Formula & Space group & System & Theory & Remark & Result \\
\hline
bare, distorted (100) surface of cubic TaN & - & Cl atom (bonded to Si) of intact adsorbed Si2Cl6, at a coverage of 0.65/nm² & r2SCAN on r2SCAN+rVV10 geometries & the thin slab distorts; the surface is metastable, as it has a lower form; partly dissociated, with a bond stretched by over 18%; a charge-transfer final state, so the main line may lie higher & Bader charge on Cl in the core-hole state, including the charge of the hole -0.07 e; increase in the adsorbate's Bader electron population with the core hole (an overestimate of the charge transfer) 0.69 \\
amorphous GeO2 & - & reaction Ge-O + CH3OH → Ge-OCH3 + H-O of one molecule with one Ge-O bond, at one 1.76 Å bond picked as typical, with the attacked Ge bonded to 4 O, and the leaving O to 2 Ge at an angle of 126° to the bond & rev-vdW-DF2 on r2SCAN+rVV10 geometries & the same calculation in r2SCAN+rVV10 missed its lab check on reaction energies; a learned potential made the glass; the attacked bond doesn't fully break & Δ$_r$E relative to the infinitely separated molecule and glass, negative if exoergic 0.42 eV \\
amorphous oxide with a metal composition of In:Ga:Zn = 3:2:1 & - & O atom (bonded to 2 In and 1 Ga; 3.22 Å from the defect) at interstitial H (charge +1; as a hydroxyl; nearest metals Ga at 2.4 Å, Ga at 2.6 Å, Ga at 2.6 Å, In at 2.6 Å and In at 2.9 Å) & r2SCAN & not checked against measurements; a learned potential made the glass; without the cell's charged background, about 0.2 eV higher per unit of positive charge; with the core hole its sign may differ & initial-state O 1s binding energy relative to the average for oxygen in the defect-free film -0.21 eV; O 1s binding energy shift in the initial-state approximation, relative to the same atom without the defect 0.16 eV \\
Co(CH$_2$CHCH$_2$)(CO)$_3$* → Co(CH$_2$CHCH)(CO)$_3$* + H* on I-precovered Co/Si-terminated CoSi(100) (5.1 I/nm²) & - & surface cell area 1.56 nm² & harmonic transition-state theory on RPBE//rev-vdW-DF2 & may be too fast, as any rise to the separated fragments isn't counted; the reactant is unbound in this method, so this means little & log10 of the forward rate constant in s⁻¹ at 200 °C -29.9; log10 of the forward rate constant in s⁻¹ at 300 °C -22.9; log10 of the forward rate constant in s⁻¹ at 400 °C -17.9 \\
hafnon (HfSiO$_4$) & - & F$_\text{O}$-Y$_\text{Hf}$ complex, charge -1, spin 1/2, about Cs symmetry, nucleus: Y with 7 O at 2.20 to 2.37 Å and 1 F at 2.34 Å, part of the defect, 4.19 Å from the atom with the most spin & DD-PBE0 on HSE06 geometries & this charge is never the stable one; the isotropic part lacks core polarization & ⁸⁹Y isotropic hyperfine coupling constant -0.07 MHz; axial component b of the ⁸⁹Y hyperfine tensor (where A∥ = a + 2b) -0.02 MHz \\
monoclinic ZrO2 & P21/c & N on O's site, on the O site with 3 Zr neighbours at a mean 2.09 Å, net spin 1 μB at charge +2 and 0 μB at charge +1, in a metastable form at charge +2 & HISS & one charge is never the lowest (negative U); such barriers missed their lab check, and real ones can be far lower & height of the crossing point above the initial-state minimum in the configuration coordinate diagram, electron capture at q = +2 1.28 eV; Marcus electron-capture barrier, q = +2 1.04 eV \\
wurtzite AlN & - & C$_\text{N}$-Mg$_\text{Al}$ complex, charge -1, spin 1/2, about C3v symmetry, nucleus: Al with 4 N at 1.86 to 1.91 Å, 4.92 Å from the atom with the most spin, mean of 3 alike & HSE06 & the isotropic part lacks core polarization & ²⁷Al principal hyperfine constant A$_{ii}$ (smallest in magnitude) 1.19 MHz; principal ²⁷Al hyperfine coupling of second-largest magnitude 1.40 MHz; ²⁷Al principal hyperfine constant A$_{ii}$ (largest in magnitude) 2.67 MHz \\
reaction AlH3(N(CH3)3)* → AlH3* + N(CH3)3* on Al/Ni-terminated NiAl(110) precovered with 3.0 (EtCp) per nm² & - & surface cell area 1.64 nm² & harmonic transition-state theory on r2SCAN+rVV10//rev-vdW-DF2 & the same calculation in rev-vdW-DF2 missed its lab check on clean surfaces' barriers; the layer rearranges into a higher form than its reference, and a lower one may exist; any barrier to entering the layer is left out; only an estimate, as no saddle converged; may be too fast, as any rise to the separated fragments isn't counted & log10(reaction probability per collision from the gas) at 300 °C, site blocking by the layer ignored -0.1 \\
Cl on O's site in amorphous Ga-Zn oxide (Ga:Zn = 1:5) & - & at an O site originally bonded to Ga at 1.80 Å, Ga at 1.82 Å, Zn at 1.96 Å & DD-PBE0 & a learned potential made the glass; not checked against measurements; one site in one model; includes a lasting rearrangement of the glass & Fermi level, counted upwards from the conduction band minimum, at which the ion takes two electrons and parts into a neutral O vacancy and a distant ion (charge +1) 0.05 eV \\
amorphous In-Zn oxide (In:Zn = 2:1) & - & In atom (neighbours O at 2.08, 2.08, 2.09, 2.21 and 2.25 Å; nearest metal In at 3.14 Å; 2.89 Å from the defect) at interstitial H (charge +1; as a hydroxyl; nearest metals Zn at 2.4 Å, In at 2.6 Å, Zn at 2.8 Å, In at 2.9 Å and In at 2.9 Å) & r2SCAN & not checked against measurements; a learned potential made the glass; without the cell's charged background, about 0.2 eV higher per unit of positive charge; with the core hole its sign may differ & initial-state In 1s binding energy relative to the average for indium in the defect-free film 0.23 eV; In 1s binding energy shift in the initial-state approximation, relative to the same atom without the defect 0.47 eV \\
amorphous InGaZnO$_4$ with an amorphous Al$_2$O$_3$ overlayer & - & O atom (bonded to 3 Al at 1.82 to 2.13 Å and 1 In at 2.13 Å; bonded to the added In; 4.0 Å into the amorphous Al2O3 from the interface) at In on Al's site (charge 0; 5.1 Å into the amorphous Al2O3 from the interface) in a stack & r2SCAN ΔSCF on HSE06 geometries & atoms' shifts narrowly missed their lab check; one small model of the interface & O 1s core-level shift (CLS) referenced to the same atom in the defect-free cell 0.37 eV \\
amorphous In-Ga-O with In:Ga = 1:5 & - & O atom (bonded to 3 Ga; 3.63 Å from the defect) at interstitial H (charge -1; as a hydroxyl; nearest metals Ga at 2.3 Å, Ga at 2.5 Å, Ga at 2.6 Å, Ga at 2.7 Å and Ga at 2.7 Å) & HSE06 on r2SCAN geometries & such values missed their lab check; a learned potential made the glass; metals trap two of the electrons, and in HSE06 such forms are almost never as stable as charge +1; includes a lasting rearrangement of the glass & C_Q(¹⁷O) 7.15 MHz \\
Ru(0001)-(1×1)-H with H in all fcc hollows & - & O atom (bonded to C and Si; one of 3 alike) of intact adsorbed (3-aminopropyl)triethoxysilane, at a coverage of 0.63/nm² & r2SCAN on r2SCAN+rVV10 geometries & at best metastable, as a reacted form is lower & O Bader charge (ground state) -1.40 e; spread of the O 1s initial-state shifts across like atoms (highest minus lowest) 0.19 eV \\
a 4-atom Bi cluster on bare InP(110) & - & lowest form found, unreacted with the surface & PBEsol & the same calculation in r2SCAN+rVV10 missed its lab check & cluster binding energy per atom vs. separated adatoms on the surface (positive = bound) 0.77 eV; binding energy of one atom to the rest of the adsorbed cluster, relative to an isolated adatom (positive if bound) 1.61 eV; binding energy per atom relative to free atoms (positive = bound) 2.91 eV; splitting energy into 2-atom + 2-atom adsorbed clusters 1.71 eV \\
single Ni adatom supported on a MoTe$_2$ monolayer sheet & - & - & HSE06+D3(BJ)//r2SCAN+rVV10 & the same calculation in r2SCAN+rVV10 missed its lab check on metal adatoms; the adatom is metastable, as it's lower once it enters or rearranges the surface & adatom binding energy relative to the free atom (negative = bound) -2.290 eV \\
alpha-GaN & - & Al$_\text{Ga}$-Si$_\text{Ga}$ complex, charge +1, Cs symmetry, atom: the defect's Si, with 4 N as neighbours & r2SCAN & further local modes may be missing & on-site IFC along the stiffest principal axis (rest of the lattice fixed) 30.2 eV/Å²; middle eigenvalue of the on-site force-constant matrix with all other atoms held fixed 29.8 eV/Å²; smallest eigenvalue of the on-site force-constant matrix with all other atoms held fixed 28.4 eV/Å² \\
ordered Hf$_{0.5}$Zr$_{0.5}$O$_2$ & Pc & Sc$_\text{Hf}$-H$_\text{i}$ complex, polar orthorhombic phase, Hf and Zr in alternate (001) planes, charge +1, spin 1/2, about C1 symmetry, nucleus: Hf with 7 O at 2.02 to 2.26 Å, 2.26 Å from the atom with the most spin & DD-PBE0 on HSE06 geometries & - & ∫(ρ↑ − ρ↓) dV over the atom's Voronoi cell -0.012 electrons \\
bulk GaP (F-43m) in which 3.12% of the phosphorus sites are occupied by sulfur (impurity density 7.7×10²⁰ cm⁻³) & - & periodic charge-neutral doping, pristine r2SCAN lattice constants, SOC not included & HSE06 on r2SCAN geometries & not checked against measurements & number of conduction electrons per impurity atom 1; calculated host E$_g$ without dopants 2.262 eV \\
bare MgO(100) surface & - & ligand transfer O* + BBr3 → O-BBr2* + Br*, which hands Br to a top Mg atom (originally bonded to 5 O), 1.41 nm² surface cell & ωB97M-V//r2SCAN+rVV10 & not checked against measurements & adsorption energy of the unreacted molecule (negative = exothermic) -2.45 eV \\
diamond-cubic Ge & - & P$_\text{i}$ center, -1 charge state, 1 × 10²⁰ defects per cm³, excluding phonon scattering by free carriers & HSE06 (partly with r2SCAN force constants) + T-matrix and Boltzmann transport & the same calculation in r2SCAN missed its lab check on dopants that give free carriers; rough, as its electronic state depends on the k-points; rough, as an atom is too loosely held to be harmonic & phonon thermal conductivity at 200 K 54.3 W/mK; phonon thermal conductivity at 400 K 30.5 W/mK; phonon thermal conductivity at 600 K 21.5 W/mK \\
nonpolar orthorhombic Pbcn polymorph of HfO$_2$ in which Al occupies 6.25% of the metal positions and H occupies 3.12% of the anion positions & - & cell and ions relaxed to zero stress, single Hf$_{30}$Al$_2$O$_{62}$H$_2$ SQS cell & r2SCAN+rVV10 & not checked against measurements & energy relative to the polar orthorhombic Pca2_1 phase 60.0 meV per formula unit \\
Cl adsorbed on clean Au(100), coverage 5.9 nm⁻² & - & removal of one surface atom as AuCl(g), 1.34 nm² surface cell & r2SCAN+rVV10 & not checked against measurements; an upper bound & removal energy at the easiest site found, with any ligands taken from the surface 3.68 eV \\
reaction of SiCl$_3$F with HCl to form SiCl$_4$ and HF in the gas phase & - & - & transition-state theory with Eckart tunneling on r2SCAN-D4//ωB97X-D3(BJ) & the same calculation in ωB97M-V missed its lab check on rates & log10 of the bimolecular rate constant in cm³/(molecule·s) at 100 °C (high-pressure limit) -35.9; log10 of the bimolecular rate constant in cm³/(molecule·s) at 200 °C (high-pressure limit) -31.1; log10 of the bimolecular rate constant in cm³/(molecule·s) at 300 °C (high-pressure limit) -27.9; log10 of the bimolecular rate constant in cm³/(molecule·s) at 400 °C (high-pressure limit) -25.7 \\
amorphous InGaZnO4 & - & reaction Ga-O + CH3OH → Ga-OCH3 + H-O of one molecule with one Ga-O bond, at one 1.84 Å bond picked for a low transition state, with the attacked Ga bonded to 4 O, and the leaving O to 3 Ga at angles of 114° and 152° to the bond & transition-state theory on r2SCAN+rVV10 & not checked against measurements; a learned potential made the glass; other bonds change too; the search is unsure in glasses with a metal; includes the molecule's move from another atom, where it may react more easily; the attacked bond doesn't fully break; a higher saddle may lie on the way; no tunnelling or back reaction & lg k at 400 °C (rate constant k in s⁻¹, reactant molecule already beside the bond) 9.6; lg k at 900 °C (rate constant k in s⁻¹, reactant molecule already beside the bond) 10.8 \\